First-principles data

r2SCAN run on Ag2Al6AsP3S4 (Pm) finished: E_form = -0.80 eV/atom